| crystal | symmetry | case | functional | lowest zone-center optical phonon frequency (negative if imaginary) [cm-1] |
|---|---|---|---|---|
| CdZn3Se2Te2 | Cm | +3.6% equibiaxial strain in (001), other strain components zero | r²SCAN | 43.96 |
| In4NSbPAs | Cm | - | SOGGA | 34.43 |
| V2AlC MAX phase | P63/mmc | -0.5% biaxial strain in the (11-20) plane | r²SCAN | 113.4 |
| BaPdZn2 | R-3m | +3.6% biaxial strain in the (0001) plane, other dimensions held | PET-OMAD-S (machine-learned potential) | 53.15 |
| In4GaP3Sb2 | R3m | under biaxial strain of -0.8% in the (11-20) plane | PET-OMAD-S (machine-learned potential) | 27.57 |
| GaAl3N3Sb | Amm2 | - | PET-OMat-S (machine-learned potential) | 74.58 |
| MgBeZn2Te4 | R3m | under biaxial strain of -1.6% in the (10-10) plane | HSE06 | 32.62 |
| aluminum orthophosphate (AlPO4) | P21 | under biaxial strain of +1.2% in the (001) plane | PET-OMat-S (machine-learned potential) | 35.66 |